Simulation summary

* gas-phase formation of the bare Al⁺ ion via e⁻ + Al(PH3) → Al⁺ + PH3 + 2e⁻: B2GP-PLYP-D3(BJ)//ωB97X-D3(BJ) (remark: not checked against measurements) reaction threshold energy from thermochemistry at 0 K 6.19 eV
* fragmentation of an isolated CHF2CH2 molecule into CHF2⁻ and CH2 upon electron attachment, parent molecule: 2,2-difluoroethyl radical: B2GP-PLYP-D3(BJ)//ωB97X-D3(BJ) (remark: not checked against measurements) reaction threshold energy from thermochemistry at 0 K 3.71 eV
* gas-phase ion-pair formation e⁻ + Hf(NMe2)(OMe) → Hf(NMe2)⁺ + OCH3⁻ + e⁻: PBE0-D3(BJ)//ωB97X-D3(BJ) (remark: not checked against measurements) reaction threshold energy from thermochemistry at 0 K 9.48 eV
* the gas-phase dissociative ionization e⁻ + Cu(NHMe) → Cu + NHMe⁺ (rearranged) + 2 e⁻: CCSD(T)//ωB97X-D3(BJ) (remark: not checked against measurements) reaction threshold energy from thermochemistry at 0 K 8.27 eV
* gas-phase EI fragmentation ClNO2 + e⁻ → [NO2]⁺ + Cl + 2e⁻: r2SCAN-D4//ωB97X-D3(BJ) (remark: not checked against measurements) reaction threshold energy from thermochemistry at 0 K 11.23 eV
* P(CF3)2⁻ formation from gaseous P(CF3)3 by electron-induced dipolar dissociation with loss of CF3⁺: ωB97M-V//ωB97X-D3(BJ) (remark: not checked against measurements) reaction threshold energy from thermochemistry at 0 K 9.12 eV
* gas-phase ion-pair formation e⁻ + AlMe2(nBu) → AlMe(nBu)⁺ + CH3⁻ + e⁻: CCSD(T)//ωB97X-D3(BJ) (remark: not checked against measurements) reaction threshold energy from thermochemistry at 0 K 9.16 eV
* dissociative electron ionisation of an isolated SiClBrI molecule giving neutral SiBrI, Cl⁺ and 2 outgoing electrons: B2GP-PLYP-D3(BJ)//ωB97X-D3(BJ) (remark: not checked against measurements) reaction threshold energy from thermochemistry at 0 K 15.80 eV
* SiH2⁻ formation from gaseous SiH2(OH2) by electron-induced dipolar dissociation with loss of H2O⁺: ωB97M-V//ωB97X-D3(BJ) (remark: not checked against measurements) reaction threshold energy from thermochemistry at 0 K 12.08 eV
* dissociative electron ionisation of an isolated CHF2CF2CH2F molecule giving neutral CHF2CFCH2F, F⁺ and 2 outgoing electrons, parent molecule: 1,1,2,2,3-pentafluoropropane: ωB97M-V//ωB97X-D3(BJ) reaction threshold energy from thermochemistry at 0 K 22.47 eV
* gas-phase dissociative ionization e⁻ + MoCp(CO)(NO) → Mo(CO)(NO) + Cp⁺ + 2 e⁻: PBE0-D3(BJ)//ωB97X-D3(BJ) (remark: not checked against measurements; the double hybrid and the other functionals disagree; a ground state's spin is unsure) reaction threshold energy from thermochemistry at 0 K 12.66 eV
* the gas-phase dissociative electron attachment e⁻ + SiH(NsBu2) → Si(NsBu2) + H⁻: r2SCAN-D4//ωB97X-D3(BJ) (remark: not checked against measurements) reaction threshold energy from thermochemistry at 0 K 2.41 eV